Relaxed structures from a DFT study of an SnS-type monolayer of GeSe; at +2% biaxial strain

They can include metastable forms, forms that only their symmetry keeps from distorting, and reference structures, such as a clean host or a free molecule. Many lattices were held, and may come from another functional.

A free-standing sheet (2 Ge and 2 Se atoms), relaxed in r2SCAN+rVV10:
4
Lattice="4.7081 0 0 0 3.8478 0 0 0 17" pbc="T T F"
Se 1.403 0 6.918
Ge 2.768 1.924 8.002
Ge 0.014 0 8.998
Se 1.379 1.924 10.082

A free-standing sheet (2 Ge and 2 Se atoms), relaxed in r2SCAN:
4
Lattice="4.8479 0 0 0 3.828 0 0 0 17" pbc="T T F"
Se 1.453 0 6.922
Ge 2.825 1.914 8.005
Ge 0.04 0 8.995
Se 1.412 1.914 10.078

A free-standing sheet (2 Ge and 2 Se atoms), relaxed in PBEsol:
4
Lattice="4.152 0 0 0 4.0222 0 0 0 17" pbc="T T F"
Se 1.201 0 6.877
Ge 2.491 2.011 7.945
Ge 4.114 0 9.055
Se 1.252 2.011 10.123

A free-standing sheet (2 Ge and 2 Se atoms), relaxed in LDA:
4
Lattice="4.1064 0 0 0 3.9909 0 0 0 17" pbc="T T F"
Se 1.18 0 6.891
Ge 2.475 1.995 7.938
Ge 4.058 0 9.062
Se 1.247 1.995 10.109
